DFT results

According to LAK + Landauer transport, the Σ3 (44-5)/(-2-27) asymmetric tilt boundary about [1-10] in CsCl-type NiAl (remark: the same calculation in r2SCAN missed its lab check on pure metals' clean boundaries) has a specific resistance of 0.455 fΩ m², a mean electron reflectivity seen from the (44-5) grain of 34.3 %, a mean electron reflectivity seen from the (-2-27) grain of 30.0 % and a specific Landauer conductance (per unit area) of 0.7060 ×10¹⁵ S/m². At the LAK + Landauer transport level, the (031) twin interface in C54-phase TiSi₂ (cell axes named in order of increasing length, a, b, c) (remark: the same calculation in r2SCAN missed its lab check on pure metals' clean boundaries) shows a specific resistance of 1.54 fΩ m², a mean electron reflectance of 48.7 % and a specific Landauer conductance (per unit area) of 0.3157 ×10¹⁵ S/m². According to r²SCAN + Landauer transport, the asymmetric 35° grain boundary (4 -7 7)/(-8 -3 3) in D022 Al3Ti (remark: this method missed its lab check on pure metals' clean boundaries; a form of nearly equal energy has another resistance; without spin, though a magnetic state lies lower) has a specific resistance of 2.39 fΩ m², a mean electron reflectivity seen from the (4 -7 7) grain of 55.2 %, a mean electron reflectivity seen from the (-8 -3 3) grain of 56.5 % and a specific Landauer conductance (per unit area) of 0.2338 ×10¹⁵ S/m². According to PBEsol + Landauer transport, the bcc W(110) / Mo-terminated A15 Mo3Si(001) junction (stacking from bottom to top, 20:6 coincidence cell, strain ≤ 1.7%, close-packed rows rotated by 10° from one crystal to the next) (remark: the same calculation in r2SCAN missed its lab check on sharp joins of pure metals; an idealized interface; may not be converged; a lower structure may exist) has a specific resistance of 1.69 fΩ m², a 1 − T̄ for electrons incident from the lower W (T̄ = mean transmission probability) of 61.6 %, an average electron reflection probability on incidence from the upper Mo₃Si of 56.2 % and a specific Landauer conductance (per unit area) of 0.3476 ×10¹⁵ S/m². At the PBEsol + Landauer transport level, the asymmetric 85° grain boundary (3 2 -5)/(-2 1 -13) in D023 Al3Zr (remark: the same calculation in r2SCAN missed its lab check on pure metals' clean boundaries; a form of nearly equal energy has another resistance) shows a specific resistance of 2.92 fΩ m², a mean electron reflectivity seen from the (3 2 -5) grain of 57.5 %, a mean electron reflectivity seen from the (-2 1 -13) grain of 48.1 % and a specific Landauer conductance (per unit area) of 0.1812 ×10¹⁵ S/m². At the PBEsol + Landauer transport level, the symmetric tilt grain boundary in hcp Ru with tilt axis [1-100] and grain boundary plane (22-49) (remark: the same calculation in r2SCAN missed its lab check) shows a specific resistance of 0.694 fΩ m², a mean electron reflectance of 54.9 % and a specific Landauer conductance (per unit area) of 0.7916 ×10¹⁵ S/m². According to r²SCAN + Landauer transport, the asymmetric 50.1° grain boundary (2 -3 0)/(-2 8 -7) (Σ39) in CsCl-type RuAl (remark: this method missed its lab check on pure metals' clean boundaries) has a specific resistance of 1.41 fΩ m², a mean electron reflectivity seen from the (2 -3 0) grain of 65.7 %, a mean electron reflectivity seen from the (-2 8 -7) grain of 65.8 % and a specific Landauer conductance (per unit area) of 0.4660 ×10¹⁵ S/m². At the r²SCAN + Landauer transport level, the asymmetric 27.8° grain boundary (2 -8 7)/(-10 4 1) (Σ13) in fcc Cu (remark: this method missed its lab check) shows a specific resistance of 0.175 fΩ m², a mean electron reflectivity seen from the (2 -8 7) grain of 17.5 %, a mean electron reflectivity seen from the (-10 4 1) grain of 16.2 % and a specific Landauer conductance (per unit area) of 0.9609 ×10¹⁵ S/m². At the r²SCAN + Landauer transport level, the bcc molybdenum (77-2)/(1 1 10) grain boundary (Σ3, asymmetric tilt about [1-10]) (remark: this method missed its lab check; may not be converged) shows a specific resistance of 0.920 fΩ m², a mean electron reflectivity seen from the (77-2) grain of 51.5 %, a mean electron reflectivity seen from the (1 1 10) grain of 53.8 % and a specific Landauer conductance (per unit area) of 0.5721 ×10¹⁵ S/m². At the r²SCAN + Landauer transport level, the Σ15 (5-12)[11-2] symmetric tilt grain boundary in fcc Rh (remark: this method missed its lab check) shows a specific resistance of 0.333 fΩ m², a mean electron reflectance of 44.1 % and a specific Landauer conductance (per unit area) of 1.323 ×10¹⁵ S/m². According to PBEsol + Landauer transport, the Σ33 (441)[1-10] symmetric tilt grain boundary in bcc W (remark: the same calculation in r2SCAN missed its lab check) has a specific resistance of 1.37 fΩ m², a mean electron reflectance of 55.2 % and a specific Landauer conductance (per unit area) of 0.4022 ×10¹⁵ S/m². At the PBEsol + Landauer transport level, the bcc Mo(110) / Ta-terminated CuAl2-type Ta2Si(110) junction (stacking from bottom to top, 10:3 coincidence cell, strain ≤ 2%, close-packed rows rotated by 1° from one crystal to the next) (remark: the same calculation in r2SCAN missed its lab check on sharp joins of pure metals; an idealized interface) shows a specific resistance of 2.90 fΩ m², a 1 − T̄ for electrons incident from the lower Mo (T̄ = mean transmission probability) of 82.0 %, an average electron reflection probability on incidence from the upper Ta₂Si of 46.4 % and a specific Landauer conductance (per unit area) of 0.2217 ×10¹⁵ S/m². According to PBEsol + Landauer transport, the fcc Ir(001)/C (6.8 atoms/nm²)/fcc Ir(001) interface (stacking from bottom to top, close-packed rows parallel) (remark: the same calculation in r2SCAN missed its lab check on sharp joins of pure metals; an idealized interface) has a specific resistance of 0.263 fΩ m², a mean electron reflectance of 34.9 % and a specific Landauer conductance (per unit area) of 1.328 ×10¹⁵ S/m². At the PBEsol + Landauer transport level, rhodium in place of aluminum at an asymmetric 52.2° Σ75 (3 -4 0)/(2 -11 10) grain boundary in RhAl with the CsCl structure (lowest-energy configuration found, 3.01 antisites/nm²) (remark: the same calculation in r2SCAN missed its lab check on pure metals' clean boundaries) shows a specific resistance of 4.92 fΩ m², a mean electron reflectivity seen from the (3 -4 0) grain of 67.9 %, a mean electron reflectivity seen from the (2 -11 10) grain of 67.7 % and a specific Landauer conductance (per unit area) of 0.1378 ×10¹⁵ S/m². At the LAK + Landauer transport level, the Σ3 (55-1)/(117)[1-10] asymmetric tilt grain boundary in rock-salt TaC (remark: the same calculation in r2SCAN missed its lab check on pure metals' clean boundaries; a lower structure may exist) shows a specific resistance of 1.73 fΩ m², a mean electron reflectivity seen from the (55-1) grain of 66.1 %, a mean electron reflectivity seen from the (117) grain of 62.5 % and a specific Landauer conductance (per unit area) of 0.3715 ×10¹⁵ S/m². At the PBEsol + Landauer transport level, the bcc Mo(110)/O (7.8 at./nm²)/fcc Cu(111) stack (stacking from bottom to top, 11:14 coincidence cell, strain ≤ 1.7%, close-packed rows rotated by 4° from one crystal to the next) (remark: the same calculation in r2SCAN missed its lab check on sharp joins of pure metals; an idealized interface) shows a specific resistance of 1.27 fΩ m², a 1 − T̄ for electrons incident from the lower Mo (T̄ = mean transmission probability) of 60.8 %, an average electron reflection coefficient, incident from the top Cu of 57.9 % and a specific Landauer conductance (per unit area) of 0.4685 ×10¹⁵ S/m².